Calculated properties

Calculations on Hf on Si's site next to Hf on Si's site in β-Si3N4 (P63/m) (charge -1, spin 1/2, about C1 symmetry, nucleus: Si with 4 N at 1.67 to 1.77 Å, 3.07 Å from the atom with the most spin) with hybrid DFT (HSE06) yield a local spin population from Voronoi analysis of 0.009 electrons, a Ns↑ − Ns↓ in the atom's PAW sphere of 0.002 electrons, a p-projected spin magnetization within the atom's PAW sphere of 0.004 electrons and a d-projected spin magnetization within the atom's PAW sphere of 0.002 electrons.
Calculations on Bi replacing O in tetragonal IrO2 (P4_2/mnm, No. 136) (rich limits set by the pure elements or spontaneous vacancies, ignoring other compounds) with optB86b-vdW on r²SCAN geometries (remark: not checked against measurements) yield a solution energy of Bi under Ir-rich conditions, relative to bulk Bi of 7.25 eV and a solution energy of Bi under O-rich conditions, relative to bulk Bi of 8.66 eV.
Calculations on a Zn atom (bonded to 4 O and 1 H; to 4 O without the defect; 1.97 Å from the defect) at an O vacancy with one H 2.2 Å away (charge -1; as H on metal; the missing O was bonded to 1 Ga and 2 Zn; the metals nearest to the vacant site are In at 1.6 Å, In at 1.8 Å, Ga at 2.5 Å, Zn at 2.6 Å and Zn at 3.2 Å) in amorphous oxide with a metal composition of In:Ga:Zn = 2:1:3 with DFT (r2SCAN) (remark: such values missed their lab check; a learned potential made the glass; the structure isn't a minimum in HSE06; metals trap two of the electrons, and in HSE06 such forms are almost never as stable as charge +1; includes a lasting rearrangement of the glass) yield a zinc-67 quadrupolar coupling C_Q of 14.1 MHz and an EFG asymmetry parameter η of 0.12.
Calculations on a single Ni adatom at an A step (with a square microfacet) of Pt(111) with transition-state theory on PBEsol (remark: the same calculation in r2SCAN+rVV10 missed its lab check on barriers) yield a per-path rate constant for adatom hopping on the terrace at 25 °C of 2.7e+08 s⁻¹, a per-path rate constant for adatom hopping on the terrace at 100 °C of 1.8e+09 s⁻¹, a per-path rate constant for adatom hopping on the terrace at 250 °C of 1.5e+10 s⁻¹ and a per-path rate constant for adatom hopping on the terrace at 400 °C of 4.9e+10 s⁻¹.
Calculations on a Si vacancy near the interface of Si3N4 on Si(111) (7.0 Å into the Si from interface 1, at a site bonded to 4 Si, Fermi level at the VBM of Si, against Si) with hybrid DFT (HSE06) (remark: one site in one model; a nearby site is lower; a lower state of another sort isn't counted; not converged with the cell's size; not checked against measurements) yield a formation energy of the -2 charge state of 6.02 eV.
Calculations on hydrogen interstitial (H_i) in a-In-Sn-Zn-O with In:Sn:Zn = 1:1:1 (mean over samples) with HSE06 + transition-state theory with r²SCAN prefactors (remark: a learned potential made the glass; the activation energy is too high, to judge by measurements on In-Ga-Zn oxides) yield a diffusion activation energy of the defect (charge state +1, 100–400 °C) of 1.30 eV.
Calculations on an isolated Nb adatom on Rh(111) with DFT-PBEsol yield a shortest interatomic distance to Rh at the equilibrium adsorption site (lowest in energy) of 2.32 angstrom, a perpendicular height over the clean surface's highest atom, in the most favorable site of 1.72 angstrom, a net atomic charge from Bader analysis at the most stable site of 1.02 e, an abs(μ_spin) on the adatom (Hirshfeld, lowest site) of 0.00 μB and a hcp versus fcc hollow energy difference, hcp minus fcc of -0.242 eV.
With RPBE//r²SCAN+rVV10, we obtain for the reaction O-H* + In(NMe2)3 → O-In(NMe2)2* + HNMe2 (first ligand exchange) on hydroxylated β-Ga2O3(010), with 5.8 terminal OH and 5.8 bridging OH per nm² (1.37 nm² cell) (remark: not checked against measurements; a more strongly bound state lies off this path) an adsorption energy of the reactant before it reacts (negative values mean binding) of 0.07 eV.
Calculations on a complex of an O vacancy and F replacing O in hexagonal La2O3 (charge -3, spin 1, on the O site with 6 La at a mean 2.73 Å and the O site with 4 La at a mean 2.39 Å, about C1 symmetry, nucleus: La with 6 O at 2.31 to 2.72 Å and 1 F at 2.95 Å, 3.83 Å from the atom with the most spin) with hybrid DFT (HSE06) (remark: the ground state is unsure) yield a local spin population from Voronoi analysis of 0.158 electrons, a Ns↑ − Ns↓ in the atom's PAW sphere of 0.005 electrons, a p-projected spin magnetization within the atom's PAW sphere of 0.011 electrons, a d-projected spin magnetization within the atom's PAW sphere of 0.040 electrons and a Nf↑ − Nf↓ in the atom's PAW sphere of 0.016 electrons.
Calculations on an F atom (bonded to Si of the surface) of reacted WF6 (split into F5W (on Ge and Si) and F (on Si)) on bare Si0.5Ge0.5(100), with buckled dimers (p(2×2)) (coverage 0.82 per nm²) with PBEsol ΔSCF on r²SCAN+rVV10 geometries (remark: not checked against measurements; one random arrangement of the alloy; other products may be lower; less sure, as electrons probably drifted into a level that the hole pulls down) yield a chemical shift ΔEb of the fluorine 1s binding energy relative to fluorine bonded to tungsten in WF6 vapour of -3.15 eV.
Calculations on the reaction H2 → H* + H* (dissociative adsorption) on bare Ni(111) (0.83 nm² cell) with r²SCAN+rVV10 (remark: not checked against measurements) yield an adsorption energy of the reactant before it reacts (negative values mean binding) of -0.34 eV and a reaction energy from separated reactants to product of -1.20 eV.
With optB88-vdW//rev-vdW-DF2, we obtain for the dissociation of adsorbed CH3CH2I into adsorbed CH2CH2I and H on Ir(111) with 1.9 preadsorbed Cp ligands per nm² (1.61 nm² cell) (remark: the same calculation in rev-vdW-DF2 missed its lab check on clean surfaces' barriers; the layer has a lower arrangement that the search missed; further bonds break past the saddle) a forward barrier Ea,fwd, referenced to the adsorbed reactant of 0.34 eV and a reverse activation energy relative to the separately adsorbed products of 0.44 eV.
Calculations on one impact of a neutral 75 eV Ar atom on fluorinated monoclinic HfO2(-111) surface with 18.3 F atoms per nm² (incident along the normal, aimed at a point 0.1 Å from the middle of the widest gap between the top atoms, on a line that passes 1.73 Å from F 1.0 Å above the top and 1.85 Å from F 0.3 Å above the top, slab at 0 K, depths below the host's highest atom, negative above it) with r²SCAN molecular dynamics (remark: one trajectory, not a mean) yield a projectile kinetic energy Ek at time 25.5 fs of 32.77 eV, a projectile kinetic energy Ek at time 36.9 fs of 18.91 eV, a projectile kinetic energy Ek at time 44.3 fs of 18.45 eV, a projectile kinetic energy Ek at time 51.9 fs of 18.32 eV and a projectile kinetic energy Ek at time 65.8 fs of 18.17 eV.
Calculations on F on O's site next to Si on Ge's site in alpha-quartz GeO2 (P3121) (charge +1, atom: Si with 1 F at 1.59 Å and 3 O at 1.62 Å, part of the defect) with PBEsol ΔSCF on r²SCAN geometries (remark: such values missed their lab check; the frozen core may make Si's shifts 10 to 20% too large) yield a Si 2p core-level binding energy shift relative to substitutional Si on the Ge site in charge state 0 of 0.75 eV.
Calculations on the V(NCO)3 + NCO⁺ product channel in the gas-phase dissociation of V(NCO)4⁺ with ωB97M-V//ωB97X-D3(BJ) (remark: not checked against measurements; a structure keeps a stray imaginary mode) yield a 0 K dissociation energy of 5.97 eV.
With RPBE on rescaled rev-vdW-DF2 geometries, we obtain for substitutional Pd on one Al site 1.1 Å below the Al-terminated Al3Ti(110) surface (remark: the same calculation in rev-vdW-DF2 missed its lab check on pure metals) a Pd_Al defect formation energy with chemical potentials from solid Pd and solid Al of -0.18 eV and a segregation energy ΔE_seg referenced to a like site 4.0 Å beneath the surface (negative values favour this site) of -0.63 eV.
Calculations on the reaction O-H* + O-SiH(NMe2)2* → (O)2SiH(NMe2)* + HNMe2 (later ligand exchange; following O-H* + SiH(NMe2)3 → O-SiH(NMe2)2* + HNMe2; the grafted Si is bonded to one O of the surface) on α-Al2O3(0001), hydroxylated, 15.3 bridging OH groups/nm² (1.37 nm² cell) with transition-state theory on rev-vdW-DF2//r²SCAN+rVV10 (remark: r2SCAN+rVV10 missed its lab check on barriers; a higher saddle may lie on the way; a lower path may exist) yield a log k (base 10, s⁻¹), 100 °C of 3.4, a log k (base 10, s⁻¹), 200 °C of 5.3, a log k (base 10, s⁻¹), 300 °C of 6.5 and a log k (base 10, s⁻¹), 400 °C of 7.3.
Calculations on C trapped at a vacancy of Pt in PtAl2 (Fm-3m) with PBEsol on rescaled r²SCAN geometries (remark: not checked against measurements; the lowest interstitial has a host atom off its site, which may take a high barrier to reach; in the undisturbed crystal it would dissolve less, bind to vacancies more strongly and perhaps move faster) yield a common logarithm of the vacancy content per matrix atom that puts half of the C in C–vacancy complexes at 100 °C of -26.8, a common logarithm of the vacancy content per matrix atom that puts half of the C in C–vacancy complexes at 400 °C of -14.7 and a common logarithm of the vacancy content per matrix atom that puts half of the C in C–vacancy complexes at 800 °C of -9.1.
Calculations on Zn2SnO4 (P4122) with Ti on 6.25% of the Sn sites (7.7×10²⁰ cm⁻³) (periodic array of neutral dopants, at the undoped r2SCAN lattice, no spin-orbit coupling) with LAK on r²SCAN geometries (remark: not checked against measurements) yield a valence-band shift ΔEv relative to the undoped crystal, aligned at the host cores of -0.002 eV, a VBM spectral weight of 99 %, a projection of the VBM state onto Ti of 0.1 %, a change in CBM energy due to doping, with the host atom cores as reference of 0.077 eV, an unfolded spectral weight of the conduction band minimum of 98 % and a percentage contribution of titanium to the conduction band minimum (CBM) of 0.3 %.
Calculations on the reaction Si-O-H* + AlMe3 → Si-O-AlMe2* + CH4 (next cycle's ligand exchange; following O-H* + SiCl4 → O-SiCl3* + HCl and then O-SiCl3* + H2O → O-SiCl2(OH)* + HCl and then O-SiCl2(OH)* + H2O → O-SiCl(OH)2* + HCl and then O-SiCl(OH)2* + H2O → O-Si(OH)3* + HCl; the grafted Si is bonded to one O of the surface) on α-cristobalite SiO2(101) slab with 4.9 single Si–OH groups per square nanometer of surface (1.63 nm² cell) with transition-state theory on HSE06-D3(BJ)//r²SCAN+rVV10 (remark: r2SCAN+rVV10 missed its lab check on barriers) yield a decadic logarithm of the unimolecular rate constant (s⁻¹) for reaction of the adsorbed complex at 100 °C of 7.3, a decadic logarithm of the unimolecular rate constant (s⁻¹) for reaction of the adsorbed complex at 200 °C of 8.6, a decadic logarithm of the unimolecular rate constant (s⁻¹) for reaction of the adsorbed complex at 300 °C of 9.4 and a decadic logarithm of the unimolecular rate constant (s⁻¹) for reaction of the adsorbed complex at 400 °C of 10.0.
With rev-vdW-DF2//r²SCAN+rVV10, we obtain for the reaction CH3* + H* → CH4(g) (recombinative desorption) at facing atoms of two dimer rows (Ge-CH3 and Sn-H) on otherwise unpassivated Ge(001)-(2×1) (2.56 nm² cell) (remark: not checked against measurements) a reaction energy to the separated products of -0.14 eV, a surface reaction energy excluding product desorption of -0.19 eV and a desorption energy E_des (gaseous product) of 0.05 eV.
With r²SCAN ΔSCF on r²SCAN+rVV10 geometries, we obtain for an O atom (bonded to Mo, and to Ta of the surface) of intact adsorbed MoOCl4 on bare cubic TaN(100), distorted (coverage 0.65 per nm²) (remark: not checked against measurements; the thin slab distorts; the surface is metastable, as it has a lower form; partly dissociated, with a bond stretched by over 18%; the slab is probably too thin, so it may be 0.4 eV off; at best metastable, as a reacted form is lower) a BE(O 1s) + Φ(adsorbate-free surface) − BE(O 1s, O bonded to Mo in MoOCl4 gas) of -6.10 eV, an O 1s BE shift, initial-state part (adsorbate-free surface WF added, reference: O bonded to Mo in gas-phase MoOCl4) of -3.74 eV and an electronic relaxation part of the work-function-corrected oxygen 1s XPS shift vs. O attached to Mo in MoOCl4 vapour (Φ of the adsorbate-free surface added) of -2.36 eV.
With B2GP-PLYP-D3(BJ)//ωB97X-D3(BJ), we obtain for the gas-phase dissociative electron attachment e⁻ + YCl3(PMe3) → YCl3⁻ + PMe3 (remark: not checked against measurements) a 0 K thermochemical threshold energy of 0.10 eV.
With ωB97M-V//ωB97X-D3(BJ), we obtain for the reaction Ru(C2H5)(C5H5)(CO)2 + GeH4 → RuH(C5H5)(CO)2 + GeH3CH2CH3 in the gas phase a quantum tunnelling correction factor at 100 °C from the Eckart model for the highest transition state of 1, a quantum tunnelling correction factor at 200 °C from the Eckart model for the highest transition state of 1, a quantum tunnelling correction factor at 300 °C from the Eckart model for the highest transition state of 1 and a quantum tunnelling correction factor at 400 °C from the Eckart model for the highest transition state of 1.
With r²SCAN ΔSCF on r²SCAN+rVV10 geometries, we obtain for a Br atom (bonded to Ti of the surface) of adsorbed atomic Br on bare, unpassivated (100) TiN (coverage 0.86 per nm²) (remark: its lab check passed, but had no case like this) a BE(Br 3d5/2) relative to the Fermi edge with single-line experimental calibration of 68.51 eV.
With DFT (r2SCAN), we obtain for an O atom (bonded to 3 Ga; 3.35 Å from the defect) at interstitial H (charge +1; as a hydroxyl; nearest metals Ga at 2.4 Å, Zn at 2.5 Å, Ga at 3.0 Å, Ga at 3.1 Å and Ga at 3.2 Å) in a-Ga-Zn-O (cation ratio Ga:Zn = 5:1) (remark: such values missed their lab check; a learned potential made the glass) a ¹⁷O QCC (C_Q) of 4.26 MHz and an EFG asymmetry parameter η of 0.34.
With DFT (LDA), we obtain for polar o-Hf0.5Zr0.5O2 with 6.25% of the cations replaced by Mg and 3.12% of the O sites left vacant as compensation (clamped to the polar phase's (111) plane at +2% biaxial strain, in its own lowest orientation, one quasi-random Hf15Zr15Mg2O62 cell) (remark: not checked against measurements) an energy relative to the polar orthorhombic Pca2_1 film of -1.5 meV per formula unit.
Calculations on a complex of an Al vacancy and F replacing O in rhombohedral perovskite AlLaO3 (charge -2, atom: F with 1 Al at 1.87 Å and 4 La at 2.53 to 2.78 Å, part of the defect) with r²SCAN ΔSCF (remark: such values missed their lab check, which had only other elements) yield a F 1s core-level binding energy shift relative to substitutional F on the O site in charge state +1 of -1.08 eV, an initial-state contribution to the F 1s core-level shift relative to substitutional F on the O site in charge state +1 of -1.11 eV and a F 1s XPS shift due to final-state effects (referenced to fluorine substituting for oxygen in the +1 charge state) of 0.03 eV.
With DD-PBE0 on HSE06 geometries, we obtain for Li on Mg's site next to Li on Mg's site in MgO (Fm-3m) (charge -1, spin 1/2, about C2v symmetry, nucleus: Mg with 6 O at 2.07 to 2.13 Å, 2.13 Å from the atom with the most spin, mean of 2 alike) (remark: HSE06, which gave the structure, may spread the hole too far) a magnesium-25 quadrupole coupling constant eQV_zz/h of 3.82 MHz and a local spin population from Voronoi analysis of -0.005 electrons.
Calculations on aluminum and vanadium co-doped tetragonal-phase HfO2 (P42/nmc), at 9.38% and 9.38% of cation sites, respectively (stress-free, one quasi-random Hf26Al3V3O64 cell) with r²SCAN+rVV10 (remark: the tetragonal cell is distorted, and is tetragonal only on average) yield a crystal volume per cation-sublattice site of 32.88 Å3.
Calculations on cation-codoped polar orthorhombic HfO2 containing La (3.12% of cation sites) and V (3.12% of cation sites) (stress-free, one quasi-random Hf30LaVO64 cell) with DFT-PBEsol (remark: not checked against measurements) yield a VRH bulk modulus of 186 GPa and a Hill-averaged shear modulus of 99 GPa.
With r²SCAN+rVV10, we obtain for MoSSe bilayer sliding from AbA BcB to AbA CaC stacking, lower layer S-Mo-Se and upper layer Se-Mo-S from the bottom (under a vertical pressure of 4 GPa, sites lettered from the bottom, anions in capitals) (remark: this method missed its lab check) a shear domain wall thickness in the FK model of 2.66 nm.